DFT results

| formula | symmetry | theory | result |
|---|---|---|---|
| SrTi2As2O | P4/mmm | r²SCAN | ρλ along the worst axis 118 ×10⁻¹⁶ Ω m² |
| Hf2Zr2Ni2In5 | P2/m | r²SCAN | ρλ along the worst axis 37.8 ×10⁻¹⁶ Ω m² |
| AuGeSiP3 | Cm | r²SCAN | ρλ along the worst axis 448 ×10⁻¹⁶ Ω m² |
| Pd3PtIn | P-1 | r²SCAN | ρλ along the worst axis 16.7 ×10⁻¹⁶ Ω m² |
| Ce2Fe17N3 | R-3m | r²SCAN | ρλ along the worst axis 37.6 ×10⁻¹⁶ Ω m²; spin polarisation of the current 62 % |
| Sc2HfPd3 | Cmmm | r²SCAN | ρλ along the worst axis 11.8 ×10⁻¹⁶ Ω m² |
| YAg5 | C2/m | r²SCAN | ρλ along the worst axis 15.8 ×10⁻¹⁶ Ω m² |
| MnTeI | Pmmn | r2SCAN+rVV10 | ρλ along the worst axis 33.0 ×10⁻¹⁶ Ω m²; spin polarisation of the current 100 % |
| Pt7InP2 | I4/mmm | r²SCAN | ρλ along the worst axis 21.8 ×10⁻¹⁶ Ω m² |
| Mo3Mn8Ru | P3m1 | r²SCAN | ρλ along the worst axis 40.3 ×10⁻¹⁶ Ω m² |
| Pd2GeSb | Pmc2_1 | r²SCAN | ρλ along the worst axis 16.4 ×10⁻¹⁶ Ω m² |
| LaRhCuGa2 | P4/nmm | r²SCAN | ρλ along the worst axis 24.7 ×10⁻¹⁶ Ω m² |
| CrIr8 | I4/mmm | r²SCAN | ρλ along the worst axis 6.80 ×10⁻¹⁶ Ω m²; spin polarisation of the current 32 % |
| LaCu4Au8 | I4/mmm | r²SCAN | ρλ along the worst axis 21.4 ×10⁻¹⁶ Ω m² |
| Sc3CoAl3Ge2 | P-62m | r²SCAN | ρλ along the worst axis 30.6 ×10⁻¹⁶ Ω m² |
| Ti6VRh5 | Cmmm | r²SCAN | ρλ along the worst axis 18.5 ×10⁻¹⁶ Ω m² |